Calculated properties

LDA+U gives an atomically thin sheet of NiTiO2Br2 (Pmm2) (1 layer) a cleavage energy of 0.3 J/m2.
LDA predicts that an atomically thin sheet of BiSbS3 (C2/m) (1 layer) has a cleavage energy of 0.3 J/m2.
PBE+D3(BJ) predicts that an atomically thin sheet of WMoTe4 (Pmn2_1) (3 layers) has a cleavage energy of 0.6 J/m2.
PBE+D3(BJ) predicts that an atomically thin sheet of PbI2 (P6_3mc) (4 layers) has a cleavage energy of 0.2 J/m2.